Computed values

| formula | space group | system | method | remark | result |
|---|---|---|---|---|---|
| SnGeS2Se2 | Cm | sheet, 2 layers | rev-vdW-DF2 | doubtful: the gap is so narrow that the bands may be inverted | orientationally averaged effective hole mass (harmonic average) 0.525 m0 |
| Zn<sub>2</sub>AlGa<sub>3</sub>Se<sub>4</sub>S<sub>4</sub> | P222 | - | MS1 | doubtful | orientationally averaged effective hole mass (harmonic average) 0.852 m0 |
| MgCd<sub>3</sub>Se<sub>4</sub> | P-43m | - | r2SCAN+D3(BJ)-ATM | - | orientationally averaged effective hole mass (harmonic average) 0.334 m0; mixing energy relative to CdSe and MgSe in the F-43m structure 1.843 meV atom⁻¹ |
| Sr<sub>3</sub>AsSb | Pmmn | - | DFT (PBEsol) | - | orientationally averaged effective hole mass (harmonic average) 0.808 m0; Voigt–Reuss–Hill shear modulus 20.74 GPa; Young's modulus (Voigt–Reuss–Hill average) 51.97 GPa; ν (Hill average) 0.253; speed of sound (longitudinal, polycrystalline) 3.765 km/s |
| GeSbSe3 | R-3 | - | r2SCAN+D3(BJ) | - | orientationally averaged effective hole mass (harmonic average) 0.378 m0; Voigt–Reuss–Hill shear modulus 15.64 GPa; Young's modulus (Voigt–Reuss–Hill average) 39.85 GPa; elastic tensor component C<sub>11</sub> 79.70 GPa; elastic tensor component C<sub>12</sub> 28.61 GPa; elastic tensor component C<sub>13</sub> 12.73 GPa |
| GaB3N4 | P-43m | - | LMBJ | - | orientationally averaged effective hole mass (harmonic average) 0.707 m0 |
| Na3Ba3AsSb2 | P-62m | - | optB86b-vdW | - | orientationally averaged effective hole mass (harmonic average) 0.257 m0 |
| Ba4Pd2TeS | Imma | - | r2SCAN meta-GGA | - | orientationally averaged effective hole mass (harmonic average) 0.253 m0; mixing energy relative to Ba<sub>2</sub>PdS and Ba<sub>2</sub>PdTe in the Imma structure 38.30 meV atom⁻¹ |
| CdHgZn<sub>2</sub>Se<sub>4</sub> | Pm | - | GAM | doubtful: the gap is so narrow that the bands may be inverted | orientationally averaged effective hole mass (harmonic average) 0.088 m0 |
| FeWO<sub>4</sub>Cl | P4/nmm | 2D form, 2 layers | rVV10 | not the ground state | orientationally averaged effective hole mass (harmonic average) 2.708 m0; maximum atom-resolved spin moment 3.794 Bohr magnetons |
| In<sub>3</sub>BiSb<sub>2</sub>S<sub>6</sub> | Cm | - | r2SCAN+rVV10 | - | orientationally averaged effective hole mass (harmonic average) 0.513 m0; mixing energy relative to InBiS<sub>2</sub> and InSbS<sub>2</sub> in the R3m structure -3.134 meV atom⁻¹ |
| Hf<sub>4</sub>Se<sub>5</sub>S<sub>3</sub> | Pm | - | rVV10 | - | orientationally averaged effective hole mass (harmonic average) 0.288 m0; Voigt–Reuss–Hill shear modulus 19.09 GPa; Young's modulus (Voigt–Reuss–Hill average) 48.71 GPa; mixing energy relative to HfS<sub>2</sub> and HfSe<sub>2</sub> in the R-3m structure 3.084 meV atom⁻¹; ν (Hill average) 0.276 |
| BaSr<sub>2</sub>O<sub>3</sub> | Immm | - | DFT (PBEsol) | doubtful | orientationally averaged effective hole mass (harmonic average) 0.902 m0 |
| SrCa<sub>2</sub>In<sub>2</sub>As<sub>4</sub> | C2/m | - | r2SCAN meta-GGA | doubtful | orientationally averaged effective hole mass (harmonic average) 0.290 m0 |
| AsSe2 | C2/m | sheet, 1 layer | r2SCAN+rVV10 | - | orientationally averaged effective hole mass (harmonic average) 0.257 m0 |
| Cu2CdSiS2Se2 | P1 | - | AM05 | - | orientationally averaged effective hole mass (harmonic average) 0.385 m0 |